According to r2SCAN+rVV10, Rb2Ac2USe6 (space group C2/m) has an electron density of states mass of 11 m_e, an effective density of conduction states at 300 K of 8.8e+20 per cm³, a distance to the next conduction band of its spin of 0.11 eV, a hole density of states mass of 16 m_e, an effective density of valence states at 300 K of 1.6e+21 per cm³ and a distance to the next valence band of its spin of 0.01 eV.
According to DFT (r2SCAN), Na₃AcO₃ (space group #221) has an electron density of states mass of 0.39 m_e, an effective density of conduction states at 300 K of 6.2e+18 per cm³, a distance to the next conduction band of 4.46 eV, a hole mass of 0.75 m_e, a hole density of states mass of 15 m_e and an effective density of valence states at 300 K of 1.5e+21 per cm³.
At the DFT (r2SCAN) level, kesterite-type copper magnesium tin selenide shows an electron density of states mass of 0.076 m_e, an effective density of conduction states at 300 K of 5.2e+17 per cm³, a distance to the next conduction band of 1.57 eV, a hole mass of 0.91 m_e, a hole density of states mass of 1.6 m_e and an effective density of valence states at 300 K of 5.1e+19 per cm³.
According to r2SCAN+rVV10, NaLiAl₂Te₄ (space group #82) has an electron density of states mass of 0.54 m_e, an effective density of conduction states at 300 K of 1e+19 per cm³, a distance to the next conduction band of 0.20 eV, a hole mass of 0.86 m_e, a hole density of states mass of 0.86 m_e and an effective density of valence states at 300 K of 2e+19 per cm³.
At the r2SCAN+U level, Ca₃Mn₂O₈ (space group #166) shows an electron density of states mass of 7.4 m_e, an effective density of conduction states at 300 K of 5.1e+20 per cm³, a distance to the next conduction band of its spin of 0.01 eV, a hole mass of 4.9 m_e, a hole density of states mass of 7.7 m_e and an effective density of valence states at 300 K of 5.3e+20 per cm³.
At the r2SCAN+rVV10 level, Rb₂Ce₂CdSe₆ (space group #12) shows an electron density of states mass of 26 m_e, an effective density of conduction states at 300 K of 3.3e+21 per cm³, a distance to the next conduction band of 0.00 eV, a hole mass of 3.5 m_e, a hole density of states mass of 6.8 m_e and an effective density of valence states at 300 K of 4.5e+20 per cm³.
According to r2SCAN+rVV10, cubic caesium silver bismuth bromide has an electron density of states mass of 0.75 m_e, an effective density of conduction states at 300 K of 1.6e+19 per cm³, a distance to the next conduction band of 2.06 eV, a hole mass of 0.41 m_e, a hole density of states mass of 1.1 m_e and an effective density of valence states at 300 K of 2.8e+19 per cm³.
According to r2SCAN+U, Mn2SnO4 (space group Imma) has an electron density of states mass of 0.18 m_e, an effective density of conduction states at 300 K of 1.9e+18 per cm³, a distance to the next conduction band of its spin of 2.90 eV, a distance to the conduction bottom of the other spin of 0.34 eV, a hole mass of 2.8 m_e and a hole density of states mass of 5.4 m_e.
At the DFT (r2SCAN) level, dialuminum triselenide (space group #9) shows an electron density of states mass of 0.25 m_e, an effective density of conduction states at 300 K of 3.2e+18 per cm³, a distance to the next conduction band of 0.43 eV, a hole mass of 1.4 m_e, a hole density of states mass of 3.1 m_e and an effective density of valence states at 300 K of 1.3e+20 per cm³.
At the DFT (r2SCAN) level, Sr₂LaTaO₆ (space group #14) shows an electron density of states mass of 0.94 m_e, an effective density of conduction states at 300 K of 2.3e+19 per cm³, a distance to the next conduction band of 0.12 eV, a hole mass of 5.7 m_e, a hole density of states mass of 12 m_e and an effective density of valence states at 300 K of 1e+21 per cm³.
According to r2SCAN+U, Sr₂NiRhO₅ (space group #9) has an electron density of states mass of 6.3 m_e, an effective density of conduction states at 300 K of 4e+20 per cm³, a distance to the next conduction band of its spin of 1.25 eV, a hole mass of 3.8 m_e, a hole density of states mass of 8.4 m_e and an effective density of valence states at 300 K of 6.1e+20 per cm³.
According to r2SCAN+rVV10, FrCuCl₃ (space group #15) has an electron density of states mass of 7.8 m_e, an effective density of conduction states at 300 K of 5.4e+20 per cm³, a distance to the next conduction band of its spin of 0.00 eV, a hole mass of 5.7 m_e, a hole density of states mass of 6.0 m_e and an effective density of valence states at 300 K of 3.7e+20 per cm³.
According to DFT (r2SCAN), RbNa3SnO4 (space group I41/a) has an electron density of states mass of 0.43 m_e, an effective density of conduction states at 300 K of 7e+18 per cm³, a distance to the next conduction band of 1.40 eV, a hole density of states mass of 25 m_e, an effective density of valence states at 300 K of 3.1e+21 per cm³ and a distance to the next valence band of 0.00 eV.
According to DFT (r2SCAN), Sr₁₁(CN₂)₂N₆ (space group #136) has an electron density of states mass of 0.47 m_e, an effective density of conduction states at 300 K of 8e+18 per cm³, a distance to the next conduction band of 0.38 eV, a hole mass of 3.0 m_e, a hole density of states mass of 4.9 m_e and an effective density of valence states at 300 K of 2.7e+20 per cm³.
According to DFT (r2SCAN), Y₂Zr₂O₅S₂ (space group #139) has an electron density of states mass of 1.5 m_e, an effective density of conduction states at 300 K of 4.4e+19 per cm³, a distance to the next conduction band of 0.01 eV, a hole mass of 0.83 m_e, a hole density of states mass of 2.5 m_e and an effective density of valence states at 300 K of 9.9e+19 per cm³.
At the r2SCAN+U+rVV10 level, Cs₃AgCo₂Cl₈ (space group #164) shows an electron density of states mass of 4.7 m_e, an effective density of conduction states at 300 K of 2.5e+20 per cm³, a distance to the next conduction band of its spin of 0.09 eV, a hole mass of 3.5 m_e, a hole density of states mass of 5.4 m_e and an effective density of valence states at 300 K of 3.2e+20 per cm³.